First-principles data

Crystal	Symmetry	System	Method	Computed band gap [eV]	experiment
beta-Ga2O3	C2/m	(100) surface, 11.9 Å film	DFT (LDA)	2.11	bulk Ga2O3 (β, C2/m): optical gap 4.7 eV (single crystal, (100) face, UV transmission)
Ga$_2$NAs	R3m, No. 160	-	DFT-PBE	0.00	-
Hf$_5$NbC$_6$(010)	C2/m, No. 12	14.7 Å film	PW91	0.00	-
Sn2Pt2S3Se5	-	sheet	HSE03	2.02	-
α-lead difluoride(010)	Pnma, No. 62	3.9 Å film	DFT-r2SCAN	5.16	bulk PbF2 (phase not stated): band gap 5.8 eV (300 K)
alpha-strontium disilicide(001)	-	6.5 Å film	DFT-HSE06	0.00	bulk SrSi2 (SrSi2 type, P4332): band gap 0.04 eV (thermal gap from carrier density at 180-300 K, Hall carrier density)
yttrium hafnate	C2/m, No. 12	-	HSE06@PBE	5.97	-
L10 CoNi(110)	-	3.4 Å film	DFT (LDA)	0.00	-
germanium oxide	I4$_1$/amd, No. 141	-	HSE06@PBE	4.17	GeO2 (rutile, P42/mnm): band gap 4.68 eV
W$_2$MoS$_3$Se$_3$	Cm, No. 8	two-dimensional (2D) nanosheet, 2 layers	vdW-DF2	0.82	-
trilithium bismuthide	P6$_3$/mmc, No. 194	-	PBE+D3(BJ)	0.38	Li3Bi (Fm-3m): band gap 0.7 eV (thermal gap)
tellurium	-	slab model of the (0001) surface, about 12 Å thick	HSE03	0.40	-